rev-vdW-DF2 run on one W atom filling a single Nb vacancy 0.7 Å beneath the Si-terminated (10-12) facet of NbSi2 (remark: this method missed its lab check on pure metals) finished: energy to replace one niobium atom with tungsten using the elemental solids as reservoirs = 0.60 eV, impurity segregation energy, E(this site) − E(same site type 4.1 Å deep) = -0.15 eV
DFT (r2SCAN) run on interfacial Si in the Al(111)/Ti-TiN(111) coincidence interface (Ti-terminated TiN), optimal segregation site, A = 0.90 nm² per solute, coincidence lattice of 13:12 surface meshes, azimuthal rotation 16.1°, TiN strained by -1.7% and -1.7% (remark: an idealized interface, with no sites tried inside the TiN) finished: minimum Si-Al distance from the solute = 2.53 Å, minimum Si-Ti distance from the solute = 2.63 Å, Hirshfeld magnetic moment of the Si solute = 0.00 μ_B, Voronoi polyhedral volume of the Si solute atom = 16.6 Å³
harmonic transition-state theory on RPBE//rev-vdW-DF2 run on the reaction CH3NHC* → CH3NC* + H* on Ni-terminated δ-Ni2Si(100) (axes b < a < c) finished: lg(k_fwd/s⁻¹) at 200 °C = 6.1, lg(k_fwd/s⁻¹) at 300 °C = 7.5, lg(k_fwd/s⁻¹) at 400 °C = 8.5, 300 °C reverse rate constant per site at unit coverages, log10(k/s⁻¹) = 1.4
PBE0-D3(BJ) run on gas-phase reaction MoOBr4 → MoOBr3 + Br finished: length of the Mo-Br bond to the dissociating ligand before dissociation = 2.439 Å, total Wiberg-Mayer bond order to the leaving ligand = 0.89, relaxed force constant of the bond that breaks = 161 N/m, q_Bader(leaving ligand) in the reactant = -0.38 e, electronic dissociation energy to unrelaxed fragments = 225 kJ mol⁻¹
hybrid DFT (HSE06) run on beta-trisilicon tetranitride, N(Si) defect, global-minimum configuration found for each charge state (remark: not checked against measurements) finished: P_min (q = -1, E_F at VBM), lowest principal value of the elastic dipole tensor P_ij (P > 0 for expansion) = -6.7 eV, intermediate principal component of the defect elastic dipole in charge state -1, Fermi energy at the valence-band maximum, positive for a defect that expands the host = 7.7 eV, largest elastic dipole eigenvalue at charge -1, Fermi energy at the valence-band maximum (positive if the lattice expands) = 8.3 eV
transition-state theory on optB88-vdW//r2SCAN+rVV10 run on bare Mo(110), reaction [C5H7O2]* + MoCl5 → Cl* + [C5H7O2]MoCl4* at a full inhibitor layer of acetylacetone (enol) (bound by Hacac → C5H7O2* + ½ H2; 3.3 per nm²), 1.54 nm² cell, gas at 10 Pa (remark: not checked against measurements; each molecule is taken to wait as the bound ion; from a constrained structure, not a true saddle; with estimated vibrations) finished: log10(k_rev/s⁻¹) at 400 °C = 4.9
LAK + Boltzmann transport with a constant mean free path run on orthorhombic Sc3RuC4 (Immm), relaxed using the r2SCAN functional, a the shortest axis and c the longest (remark: not checked against measurements; the lattice has imaginary phonons at 295 K in one or more functionals) finished: transverse ordinary magnetoresistance Δρ/ρ_0 (three-axis mean, B × mean free path = 100 T·nm) = 1.7 %, transverse ordinary magnetoresistance Δρ/ρ_0 (three-axis mean, B × mean free path = 1000 T·nm) = 40 %, orbital magnetoresistance with field parallel to current (average of three axes, B times mean free path = 100 T nm) = 0.72 %, orbital magnetoresistance with field parallel to current (average of three axes, B times mean free path = 1000 T nm) = 9.8 %
r2SCAN (VASP) run on cubic metallic silver (Ag) (Fm-3m), S_Ag at the (111) intrinsic stacking fault finished: relaxation volume at a bulk-like site far from the fault plane = 1.7 Å³